{"formula": "Ag15In4Bi", "sg": "P4/mmm, No. 123", "case": "V_Ag^{0} (site 2 of 6), 40-atom supercell, elemental reference states", "xc": "SevenNet-l3i5 (machine-learned potential)", "formation energy E_f [eV]": 0.41}
{"formula": "Ba2In5Al3", "sg": "P-4m2, No. 115", "case": "V_Al^{0} (4-fold site), 30-atom supercell, elemental reference states", "xc": "r²SCAN", "formation energy E_f [eV]": 0.71}